First-principles data

At the r2SCAN+rVV10 level, FeS (P-62m) shows a bulk modulus of 98 GPa. When FeS (troilite, P-62c) is measured, the bulk modulus is 82 GPa (single crystal, diamond-anvil XRD). According to r2SCAN+U, Mo3O5 (C2/c, No. 15) has a calculated least direct gap of 1.11 eV. At the r²SCAN level, ZnAlGeN3 (Cc, No. 9) shows a calculated least direct gap of 3.10 eV. According to r2SCAN+rVV10, Ni2Cu3Bi3 (P3, No. 143) (remark: the magnetic order is undecided) has a magnetic moment of 0.2 μB per atom. According to r²SCAN, BaGe2O4 (P212121, No. 19) has a density of 4.71 g/cm³, an energy above competing phases of 58 meV/atom and a cohesive energy of 5.15 eV/atom. According to r²SCAN, CaZr3P4 (R-3m, No. 166) has a magnetic moment of 0.0 μB per atom. At the r2SCAN+rVV10 level, Fe2PdS4 (Cmm2, No. 35) shows a magnetic moment of 0.3 μB per atom. According to HSE, Th3Sb3As (R3c, No. 161) has a calculated least direct gap of 0.51 eV and a calculated band gap with spin-orbit coupling of 0.11 eV.